First-principles data

Within RPBE ΔSCF on r2SCAN+rVV10 geometries, a surface Ti atom (bonded to 5 N, and to F of the adsorbate; 0.2 Å above the adsorbate-free surface's top heavy atom; one of 3 alike) beside reacted SF4 (split into FS (on Ti) and 3 × F (on Ti)) on clean (100) surface of TiN (adsorption density 0.86 nm⁻²) (remark: its lab check passed, but had no case like this; its calibration, in a metal, may not carry over; other products may be lower) is found to have a binding energy of the Ti 2p3/2 photoemission line (zero at the Fermi level, calibrated using one measured line) of 455.64 eV.